First-principles data

Formula & Space group & System & Theory & Surface energy σ [J/m2] \\
\hline
WMo$_{2}$Ru$_{3}$ & P-6m2, no. 187 & (11-20) facet, t$_{film}$ = 8.2 Å & r2SCAN+SOC & 2.8 \\
Y$_{2}$Rh$_{2}$Zn & C2/c, no. 15 & (010) facet, t$_{film}$ = 5.3 Å & PBEsol & 1.5 \\